DFT results

clean copper (111) surface, ordered monolayer of the phosphonic acid C6H7O3P (R-PO(OH)2 → RPO3* + H2, R = phenyl), 4.55 molecules/nm², 2 per cell by BEEF-vdW on rev-vdW-DF2 geometries (remark: not checked against measurements) => reaction energy per molecule (from the uncoated surface and the gas, negative if favourable) -0.57 eV, work function of the uncoated surface 4.99 eV
bare α-Al2O3(0001), ordered monolayer of the carboxylic acid C13H26O2 (R-COOH → RCOO* + H*, R = dodecyl, H* on a surface anion), 5.11 molecules per nm², 1 per cell by optB88-vdW on rev-vdW-DF2 geometries (remark: not checked against measurements) => reaction energy per molecule (from the uncoated surface and the gas, negative if favourable) -3.60 eV